Simulation summary

Crystal & Symmetry & Case & Method & Remark & Result \\
\hline
2H-MoSe2 & P63/mmc & interstitial Fe & r2SCAN+rVV10 with HSE06 band edges & a lower state may be missing; less sure for a partly filled d or f shell & charge-state transition level (+/0) referenced to the VBM 0.94 eV; charge-state transition level (+/0) under the CBM 0.46 eV; charge-state transition level (0/-) referenced to the VBM 1.21 eV; charge-state transition level (0/-) under the CBM 0.19 eV \\
cleavage of CH3C* into CH2C* and H* on Al/Cu-terminated η2-CuAl(001) (setting with b shortest and a longest) & - & - & RPBE//rev-vdW-DF2 & - & reaction barrier measured from the adsorbed reactant 1.38 eV \\